DFT results

* amorphous SiO₂ with 4.1×10¹⁴ OH/cm², reaction [CH3O3S]* + HfCp(NMe2)3 → NMe2* + [CH3O3S]Hf(C5H5)(NMe2)2 (HfCp(NMe2)3 = (cyclopentadienyl)tris(dimethylamido)hafnium) at a full inhibitor layer of methanesulfonic acid (bound by MeSO3H + OH* → CH3SO3* + H2O; 3.4 per nm²), 1.45 nm² supercell, gas pressure 10 Pa: transition-state theory on optB88-vdW//r2SCAN+rVV10 (remark: not checked against measurements; an unconfirmed saddle; one patch of a glass that a learned potential made; the slab has a lower form; with estimated vibrations) lg(r_net / s⁻¹) per site, competing pathways excluded, T = 150 °C -11.0, lg(r_net / s⁻¹) per site, competing pathways excluded, T = 250 °C -9.9, lg(r_net / s⁻¹) per site, competing pathways excluded, T = 350 °C -9.1
* amorphous Al₂O₃ with 7.2×10¹⁴ OH/cm², reaction C4H11OSi* + H* → C4H12OSi at a full inhibitor layer of butylsilane (bound by SiH3(nBu) + H* → SiC4H11* + H2; 2.7 per nm²), supercell area of 1.11 nm²: transition-state theory on optB88-vdW//r2SCAN+rVV10 (remark: r2SCAN+rVV10 missed its lab check on layers' densities and losses; one patch of a glass that a learned potential made; the loss may only thin the layer; the reference surface relaxed to a lower form; the slab has a lower form) lg(r_net / s⁻¹) per site, competing pathways excluded, T = 150 °C -1.5, lg(r_net / s⁻¹) per site, competing pathways excluded, T = 250 °C 2.5, lg(r_net / s⁻¹) per site, competing pathways excluded, T = 350 °C 5.1, lg(r_net / s⁻¹) per site, competing pathways excluded, T = 450 °C 7.0
* bare TiN(100), reaction Ru(tmm)(CO)3 → Ru(tmm)(CO)2* + CO* (Ru(tmm)(CO)3 = tricarbonyl(trimethylenemethane)ruthenium) at a full inhibitor layer of hexafluoroacetylacetone (enol) (bound by Hhfac → C5HO2F6* + ½ H2; 2.8 per nm²), 1.78 nm² cell, gas at 10 Pa: transition-state theory on rev-vdW-DF2//r2SCAN+rVV10 (remark: not checked against measurements; from a constrained structure, not a true saddle; its electronic state is in doubt; the final products' energy is unknown; with estimated vibrations) lg(r_net / s⁻¹) per site, competing pathways excluded, T = 150 °C -47.1, lg(r_net / s⁻¹) per site, competing pathways excluded, T = 250 °C -38.6, lg(r_net / s⁻¹) per site, competing pathways excluded, T = 350 °C -32.7
* bare W(110), reaction Ru(cymene)(chd) → RuC16H20* + H* + H* (in which further bonds part too; Ru(cymene)(chd) = (1,3-cyclohexadiene)(p-cymene)ruthenium), 1.13 nm² cell, gas at 10 Pa: transition-state theory on rev-vdW-DF2//r2SCAN+rVV10 (remark: this method missed its lab check on sticking probabilities; crowded by its periodic images; from a constrained structure, not a true saddle; other bonds change too; the adsorbed molecule has a nearly broken bond; with estimated vibrations) lg(r_net / s⁻¹) per site, competing pathways excluded, T = 150 °C 3.8, lg(r_net / s⁻¹) per site, competing pathways excluded, T = 250 °C 4.1, lg(r_net / s⁻¹) per site, competing pathways excluded, T = 350 °C 4.1, lg(r_net / s⁻¹) per site, competing pathways excluded, T = 450 °C 4.0
* bare Mo(110) slab, reaction MoO2Cl2 → MoO2Cl* + Cl* at a full inhibitor layer of ethanethiol (bound by EtSH → C2H5S* + ½ H2; 5.9 per nm²), 1.54 nm² supercell, gas pressure 10 Pa: transition-state theory on r2SCAN+rVV10 (remark: not checked against measurements; from a constrained structure, not a true saddle; the adsorbed precursor is ionized, so this holds only at about one per cell; the product can fall back, so it assumes a further step that takes 1 s; the top may be a constrained point on the way into the layer; with estimated vibrations) lg(r_net / s⁻¹) per site, competing pathways excluded, T = 250 °C 0.7, lg(r_net / s⁻¹) per site, competing pathways excluded, T = 400 °C 0.1, lg(r_net / s⁻¹) per site, competing pathways excluded, T = 550 °C -2.2
* bare Cu(111) slab, reaction CoCp2 → Co(C5H5)* + C5H5* (CoCp2 = bis(cyclopentadienyl)cobalt) at a full inhibitor layer of butanethiol (bound by BuSH → C4H9S* + ½ H2; 6.1 per nm²), 1.48 nm² supercell, gas pressure 10 Pa: transition-state theory on r2SCAN+rVV10 (remark: not checked against measurements; a surface atom is drawn up, over an unknown barrier; from a constrained structure, not a true saddle; the final products' energy is unknown; with estimated vibrations) lg(r_net / s⁻¹) per site, competing pathways excluded, T = 150 °C -37.0, lg(r_net / s⁻¹) per site, competing pathways excluded, T = 250 °C -29.9, lg(r_net / s⁻¹) per site, competing pathways excluded, T = 350 °C -25.0
* β-Si3N4(0001) with 6.0 OH and 6.0 NH per nm², reaction OH* + aniline → NHPh* + H2O, 1.50 nm² cell, gas at 10 Pa: transition-state theory on ωB97M-V//r2SCAN+rVV10 (remark: r2SCAN+rVV10 missed its lab check on sticking probabilities; the slab has a lower form) lg(r_net / s⁻¹) per site, competing pathways excluded, T = 150 °C -23.4, lg(r_net / s⁻¹) per site, competing pathways excluded, T = 250 °C -19.2, lg(r_net / s⁻¹) per site, competing pathways excluded, T = 350 °C -16.3, lg(r_net / s⁻¹) per site, competing pathways excluded, T = 450 °C -14.2
* bare Ru(0001) slab, reaction [C4H9O3P]H* + HfCp(NMe2)3 → [C4H9O3P]Hf(C5H5)(NMe2)2* + HNMe2 (HfCp(NMe2)3 = (cyclopentadienyl)tris(dimethylamido)hafnium) at a full inhibitor layer of butylphosphonic acid (bound by BuPO3H2 → PC4H10O3* + ½ H2; 5.7 per nm²), less one molecule per cell,, 1.57 nm² supercell, gas pressure 10 Pa: transition-state theory on r2SCAN+rVV10 (remark: not checked against measurements; a spectator ligand has slipped on or left its metal; an unconfirmed saddle; the reference layer relaxed to a lower form; the separated products may be too high; with estimated vibrations) lg(r_net / s⁻¹) per site, competing pathways excluded, T = 150 °C -25.2, lg(r_net / s⁻¹) per site, competing pathways excluded, T = 250 °C -21.7, lg(r_net / s⁻¹) per site, competing pathways excluded, T = 350 °C -19.3